Simulation summary

HSE predicts that substitutional calcium on the aluminum site paired with substitutional gallium on the aluminum site (CaAl–GaAl) in corundum (alumina) (charge 0, spin 1/2, about C1 symmetry, nucleus: Al with 6 O at 1.81 to 2.03 Å, 2.0 Å from the atom with the most spin) has a quadrupole coupling eQVzz/h of ²⁷Al of 4.95 MHz, a field-gradient asymmetry η of 0.26, a net spin on the atom (in its Voronoi cell) of -0.007 electrons, a net s spin on the atom (in its PAW sphere) of -0.002 electrons, a net p spin on the atom (in its PAW sphere) of -0.003 electrons and a net d spin on the atom (in its PAW sphere) of -0.002 electrons. r2SCAN on HSE06 geometries gives substitutional carbon on the nitrogen site paired with substitutional zirconium on the aluminum site (CN–ZrAl) in 2H-aluminum nitride (charge -1, spin 1/2, about Cs symmetry, nucleus: Al with 4 N at 1.84 to 1.90 Å, 3.22 Å from the atom with the most spin, mean of 2 alike) a quadrupole coupling eQVzz/h of ²⁷Al of -2.76 MHz and a net spin on the atom (in its Voronoi cell) of 0.013 electrons.